| Compound | System | Method | Remark | Isotropic ¹H hyperfine coupling [MHz] | Principal ¹H hyperfine value (smallest in size) [MHz] | Principal ¹H hyperfine value (middle in size) [MHz] | Principal ¹H hyperfine value (largest in size) [MHz] |
|---|---|---|---|---|---|---|---|
| amorphous InGaZnO4 of low density (5.24 g/cm³) | H atom (neighbours Ga at 1.65 Å (which has 3 O), Zn at 1.94 Å (3 O); nearest O at 2.58 and 2.74 Å) at an O vacancy holding one H (charge 0; as H on metal; the missing O was bonded to 1 In, 1 Ga and 1 Zn; nearest metals Ga at 1.9 Å, Zn at 2.3 Å, In at 2.3 Å, Zn at 2.7 Å and In at 3.2 Å) | DFT-r2SCAN | not checked against measurements; a learned potential made the glass; it may ionize in a larger cell; this form is never the stable one in HSE06 | 40.5 | 37.3 | 38.8 | 45.3 |
| a-In–Ga–Zn–O with cation ratio In:Ga:Zn = 4:2:3 | H atom (neighbours In at 2.01 Å (which has 5 O), In at 2.18 Å (5 O); nearest O at 1.86 and 2.15 Å) with the most spin in its sphere at interstitial H (charge 0; as H on metal; nearest metals In at 2.0 Å, In at 2.2 Å, Ga at 2.3 Å, In at 2.5 Å and In at 3.3 Å) | DFT-r2SCAN | a learned potential made the glass; this form is never the stable one in HSE06 | 941 | 936 | 939 | 946 |
| amorphous gallium-zinc oxide (5:1 Ga:Zn) | H atom (neighbours Zn at 1.93 Å (which has 4 O), Ga at 2.16 Å (4 O); nearest O at 2.29 and 2.40 Å) with the most spin in its sphere at interstitial H (charge 0; as H on metal; nearest metals Zn at 1.9 Å, Ga at 2.2 Å, Ga at 2.8 Å, Ga at 2.9 Å and Ga at 3.0 Å) | LAK on r2SCAN geometries | a learned potential made the glass; this form is never the stable one in HSE06 | 1181 | 1175 | 1179 | 1187 |
| a-In–Ga–Zn–O with cation ratio In:Ga:Zn = 1:3:2 | H atom (neighbours Zn at 1.65 Å (which has 3 O), Zn at 1.82 Å (4 O), In at 2.43 Å (5 O); nearest O at 2.50 and 2.65 Å) at an O vacancy holding one H (charge 0; as H on metal; the missing O was bonded to 1 In, 1 Ga and 1 Zn; nearest metals Zn at 1.8 Å, Ga at 1.8 Å, In at 2.5 Å, Ga at 3.1 Å and Zn at 3.2 Å) | HSE06 on r2SCAN geometries | not checked against measurements; a learned potential made the glass; this form is never the stable one in HSE06 | 101 | 97.0 | 98.0 | 109 |
| am-Ga$_{2}$O$_{3}$ | H atom (neighbours Ga at 1.69 Å (which has 4 O), Ga at 1.72 Å (3 O); nearest O at 2.54 and 2.59 Å) at an O vacancy holding one H (charge 0; as H on metal; the missing O was bonded to 3 Ga; nearest metals Ga at 1.6 Å, Ga at 2.0 Å, Ga at 2.1 Å, Ga at 3.3 Å and Ga at 3.4 Å) | DFT-r2SCAN | not checked against measurements; a learned potential made the glass; this form is never the stable one in HSE06 | 108 | 96.0 | 99.0 | 130 |
| a-In–Ga–Zn–O with cation ratio In:Ga:Zn = 3:1:1 | H atom (neighbours Ga at 1.58 Å (which has 3 O), In at 2.23 Å (4 O); nearest O at 2.29 and 2.47 Å) at an O vacancy holding one H (charge 0; as H on metal; the missing O was bonded to 2 In, 1 Ga and 1 Zn; nearest metals In at 2.0 Å, In at 2.1 Å, In at 2.5 Å, Zn at 2.6 Å and Ga at 3.2 Å) | LAK on r2SCAN geometries | not checked against measurements; a learned potential made the glass; this form is never the stable one in HSE06 | 45.3 | 43.6 | 45.2 | 47.2 |
| amorphous indium-zinc oxide (2:1 In:Zn) | H atom (neighbours Zn at 1.85 Å (which has 4 O), Zn at 1.89 Å (5 O); nearest O at 2.27 and 2.36 Å) with the most spin in its sphere at interstitial H (charge 0; as H on metal; nearest metals Zn at 1.8 Å, Zn at 1.9 Å, Zn at 2.4 Å, In at 2.6 Å and In at 2.9 Å) | HSE06 on r2SCAN geometries | a learned potential made the glass; the structure isn't a minimum in HSE06; this form is never the stable one in HSE06 | 913 | 911 | 913 | 913 |
| amorphous gallium-zinc oxide (1:5 Ga:Zn) | H atom (neighbours Zn at 1.66 Å (which has 3 O), Zn at 1.72 Å (3 O); nearest O at 2.69 and 2.71 Å) at an O vacancy holding one H (charge 0; as H on metal; the missing O was bonded to 5 Zn; nearest metals Zn at 2.0 Å, Zn at 2.2 Å, Zn at 2.2 Å, Zn at 2.4 Å and Zn at 2.4 Å) | LAK on r2SCAN geometries | not checked against measurements; a learned potential made the glass; it may ionize in a larger cell; this form is never the stable one in HSE06 | 48.5 | 45.4 | 45.9 | 54.3 |
| amorphous Ga-Zn oxide (Ga:Zn = 1:1) | H atom (neighbours Zn at 1.73 Å (which has 4 O), Zn at 2.00 Å (4 O); nearest O at 2.56 and 2.62 Å) with the most spin in its sphere at interstitial H (charge 0; as H on metal; nearest metals Zn at 1.7 Å, Zn at 2.0 Å, Ga at 3.0 Å, Ga at 3.1 Å and Ga at 3.1 Å) | HSE06 on r2SCAN geometries | a learned potential made the glass; this form is never the stable one in HSE06 | 915 | 913 | 915 | 916 |
| amorphous indium-gallium oxide (1:5 In:Ga) | H atom (neighbours Ga at 1.58 Å (which has 2 O); nearest O at 2.60 and 2.69 Å) at an O vacancy holding one H (charge 0; as H on metal; the missing O was bonded to 3 Ga; nearest metals Ga at 1.8 Å, Ga at 2.1 Å, Ga at 2.3 Å, Ga at 3.2 Å and Ga at 3.3 Å) | DFT-r2SCAN | not checked against measurements; a learned potential made the glass; it may ionize in a larger cell; this form is never the stable one in HSE06 | 85.3 | 82.8 | 83.9 | 89.1 |
| amorphous indium-zinc oxide (1:3 In:Zn) | H atom (neighbours Zn at 1.67 Å (which has 2 O), Zn at 1.77 Å (4 O); nearest O at 2.30 and 2.66 Å) at an O vacancy holding two H (charge +1; as two H on metals; the missing O was bonded to 4 Zn; nearest metals Zn at 1.7 Å, Zn at 2.0 Å, Zn at 2.5 Å, Zn at 3.2 Å and Zn at 3.5 Å) | HSE06 on r2SCAN geometries | a learned potential made the glass; the structure isn't a minimum in HSE06; this form is never the stable one in HSE06 | 520 | 518 | 519 | 523 |
| a-In–Ga–Zn–O with cation ratio In:Ga:Zn = 3:1:2 | H atom (neighbours Zn at 1.72 Å (which has 4 O), Zn at 1.89 Å (5 O); nearest O at 2.04 and 2.38 Å) with the most spin in its sphere at interstitial H (charge 0; as H on metal; nearest metals Zn at 1.7 Å, Zn at 1.9 Å, Zn at 2.7 Å, In at 3.0 Å and Zn at 3.1 Å) | LAK on r2SCAN geometries | a learned potential made the glass; the structure isn't a minimum in HSE06; this form is never the stable one in HSE06 | 834 | 831 | 833 | 838 |